In4Ir6ScZr3 (space group Pm) | DFT-PBEsol | formation energy per atom: -0.60 eV per atom
gamma-AlTi (space group P4/mmm), point defect Co_Al, substituted fraction x = 1/16 | optPBE-vdW | density of states within about 0.4 eV of the Fermi energy: 0.922 states/eV per atom | spin polarization P close to the Fermi level: 0.63 % | net spin magnetisation per cell: 0.923 Bohr magnetons | largest local magnetic moment (spin contribution): 0.712 Bohr magnetons
Mg2ZnN2 (space group I4/mmm), (110) surface, 8.8 Å film | DFT (r2SCAN) | E_vac − E_CBM: 3.22 eV
SnPb3S4 (space group P21/m), point defect Li_Pb (site 2 of 3), substituted fraction x = 1/12 | r2SCAN+rVV10 (remark: doubtful) | substitutional energy: -0.78 eV